crystal  space group  theory  D(E) averaged from about 0.4 eV below to about 0.4 eV above EF [states/eV per atom]  ω_max(Γ) of the simulation cell [cm⁻¹]
Ga2SbSe2Te2  Cm  r2SCAN  0.425  260.5